First-principles data

When monoclinic Cu11In9 (P2/m) is calculated with RPBE (remark: −1.14 eV and −0.75 eV on other faces), the HCOO adsorption energy (RPBE) is -0.70 eV.
When Pt15MoSe16 (Fmm2) is calculated with r2SCAN meta-GGA (remark: the magnetic order is undecided), the net spin moment is 0.00 μ_B/atom.
When a (101)-oriented marcasite-type RuP2 surface is calculated with r2SCAN meta-GGA, the surface energy γ is 1.63 J m-2.
When Fe in an interstitial position in tetragonal ordered Mg0.2Cd0.8Se (I-4) is calculated with r²SCAN+rVV10, against HSE06's band edges, the depth of the defect's deepest level from the nearer band edge is 0.68 eV.
When monoclinic Li3Cr2VO6 (C2/m) is calculated with r2SCAN meta-GGA, the theoretical E_gap is 0.75 eV.
We ran r²SCAN+rVV10 on the (100) surface of K2Sn2S3 (I213) (remark: perhaps lowered by a distortion) and found that its surface energy γ is 0.44 J m-2.
We ran r2SCAN meta-GGA on tetragonal WPd7 (I4/mmm) and found that its net spin moment is 0.00 μ_B/atom.
We ran r2SCAN meta-GGA on orthorhombic ordered MnGa0.5Al0.5 (Pmmm) and found that its volume per atom is 14.0 A^3/atom.
When MoRu6In5 (Cmmm) is calculated with r2SCAN meta-GGA, the formation energy per atom is -0.02 eV per atom.
When monoclinic CaFe5As3 (P2_1/m) is calculated with r2SCAN meta-GGA, the Wulff shape elongation is 1.02, the equilibrium crystal shape (ECS) flatness is 1.095, the dominant facet family's share of the equilibrium crystal shape (ECS) area is 23 %, the mean surface energy of the equilibrium morphology is 1.04 J m-2, the 5 nm particle formation energy is -0.190 eV per atom and the sphericity of the equilibrium crystal shape is 0.93.
When interstitial Fe in B4C (Cm) is calculated with r²SCAN, against HSE06's band edges, the donor level below the CBM is 1.96 eV, the acceptor energy level E_A measured from the top of the valence band is 2.83 eV and the depth of the defect's deepest level from the nearer band edge is 1.84 eV.
We ran r²SCAN+rVV10 on tetragonal Y5BS4 (I4/m) and found that its surface energy γ of the lowest-energy face in its most stable termination is 0.94 J m-2 and its work function ϕ of the energetically favoured termination of the easiest-to-form crystal face is 2.59 eV.
We ran r2SCAN meta-GGA on the (100) surface of LaPrS3 (Pnma) (remark: 4f levels left out) and found that its semi-local DFT electron affinity (EA) is 4.84 eV and its semi-local DFT ionization potential (IP) is 6.08 eV.
We ran HSE06 hybrid DFT on rhombohedral LiFeGeO4 (R3) and found that its theoretical E_gap is 4.60 eV.
When Ca2Nd2NiMnO8 (P21) is calculated with r2SCAN meta-GGA (remark: 4f moments left out; the magnetic order is undecided), the net spin moment is 0.00 μ_B/atom.
When trigonal Ba5V5O14 (P-3m1) is calculated with r2SCAN meta-GGA, the net spin moment is 0.04 μ_B/atom.
When cubic Y7MoNi8Bi8 (F-43m) is calculated with HSE06 hybrid DFT, the theoretical E_gap is 0.16 eV.
We ran r2SCAN meta-GGA on the (102) surface of chalcopyrite BeSiAs2 (I-42d) and found that its surface energy γ is 1.05 J m-2.
We ran HSE06 with spin-orbit coupling where it matters, averaged at 300 K, over all directions on ThRu2P2 (Pnma) and found that its direction-averaged hole mass from HSE06 is 0.77 m₀.
When trigonal Sr3Ga3Ge2SbO14 (P321) is calculated with HSE06 hybrid DFT, the volume per atom is 13.6 A^3/atom.
We ran DD-RSH-CAM with spin-orbit coupling on orthorhombic SrIn2Te2Se2 (Cccm) and found that its theoretical E_gap is 2.42 eV.
When tetragonal La2Rh2In (P4/mbm) is calculated with r²SCAN+rVV10, the volume per atom is 23.0 A^3/atom.
When rhombohedral YZn2FeTi2(PO4)6 (R3) is calculated with r²SCAN+U, the formation energy per atom is -2.62 eV per atom.
When TeF4 (P212121) is calculated with r²SCAN+rVV10, the G is 13 GPa and the Young's modulus is 32 GPa.